[r2SCAN] a-InGaO (In:Ga = 1:1), Ga atom (bonded to 4 O at 1.84 to 1.89 Å), defect-free, quenched sample 3 (remark: such values missed their lab check; a learned potential made the glass): quadrupole coupling C_Q of ⁷¹Ga = 13.5 MHz, field-gradient asymmetry η = 0.39
[PBEsol] hcp cobalt metal (P6₃/mmc), vacancy-mediated Mo diffusion on the Co sublattice, path: the lowest for long-range travel: migration barrier = 1.13 eV
[HSE06 on r2SCAN geometries] a-InGaZnO (In:Ga:Zn = 5:1:3), Zn atom (neighbours O at 1.94, 2.01 and 2.14 Å; nearest metal Ga at 2.87 Å; 2.02 Å from the defect) with the most spin in its sphere at an O vacancy (charge +1; the missing O was bonded to 2 In and 2 Zn; nearest metals Zn at 2.0 Å, Zn at 2.0 Å, In at 2.5 Å, In at 2.7 Å and Zn at 2.8 Å) (remark: a learned potential made the glass; it may ionize in a larger cell; this form is never the stable one in HSE06): net s spin on the atom (in its PAW sphere) = 0.082 electrons, net p spin on the atom (in its PAW sphere) = 0.049 electrons, net d spin on the atom (in its PAW sphere) = 0.000 electrons
[ωB97M(2)//PBE0-D3(BJ)] gas-phase reaction ZrMe2 → ZrMe + Me (remark: not checked against measurements; a ground state's spin is unsure): bond dissociation enthalpy at 298 K = 291.3 kJ/mol